{"compound": "Sc3Ni4Si4", "space_group": "Immm", "method": "r²SCAN", "average volume per atom [A^3/atom]": 14}
{"compound": "Mg3Be2Zr2N6", "space_group": "R-3m", "method": "r²SCAN", "heat of formation [eV atom⁻¹]": -1.4}